Simulation summary

PdPtSe<sub>2</sub>S<sub>2</sub>, freestanding sheet, uniaxial Δa/a<sub>0</sub> = +0.75%, with a the shortest lattice vector; DFT (PBE); E<sub>strain</sub> 0.349 meV per atom; uniaxial stress (tension positive) 0.385 N/m
Rb2CaHfSe4 (C2/m); DFT (PBE); calculated energy gap 1.02 eV
CoNiF<sub>4</sub> (P2<sub>1</sub>/c, no. 14); SevenNet-l3i5 (machine-learned potential); bulk modulus B 100 GPa
Pt<sub>2</sub>Ge (Pnma, no. 62), in the Co<sub>2</sub>Ge lattice; PW91; average DOS within approximately ±0.4 eV of the Fermi level 0.316 states/eV per atom
Ca<sub>3</sub>ZnO<sub>4</sub> (Imm2, no. 44); MACE-MPA-0 (machine-learned potential); minimum optical phonon frequency ω<sub>min</sub> at the Γ point (imaginary modes negative) -87.22 cm^-1
LiBiO<sub>3</sub> (R-3, no. 148), in the LiNbO<sub>3</sub> lattice; DFT (PBE) (remark: without LO-TO splitting); highest-frequency Γ mode without LO–TO splitting 586 cm^-1
ZnCd<sub>3</sub>S<sub>4</sub> (Amm2, no. 38), Imm2 ordered phase; PET-MAD-S 1.6 (machine-learned potential); ΔE<sub>f</sub> -0.86 eV per atom
GdYSi<sub>4</sub> (I-4m2, no. 119); WC; calculated energy gap 0.00 eV